Calculations on a Nb<sub>Ce</sub> center in ceria (CeO<sub>2</sub>) (Fm-3m, cubic) (1 in every 8 substituted) with LDA yield a net spin moment of the cell of 1 μB and a largest spin moment on one atom of 0.164 μB.
Calculations on As substituting for S in RbKS (Pnma) (1 in 8) with rev-vdW-DF2 yield a net spin moment of the cell of 0.999 μB and a largest spin moment on one atom of 0.321 μB.
With optPBE-vdW, we obtain for a V<sub>Co</sub> (q = 0) center in CoRh<sub>2</sub>Fe (I-4m2, tetragonal) (32-site supercell) (remark: doubtful) a net spin moment of the cell of 30.16 μB.
Calculations on Al substituting for Ni in Ba3NiO4 (R-3c) (1 in 4) with PBEsol yield a net spin moment of the cell of 5 μB and a largest spin moment on one atom of 1.141 μB.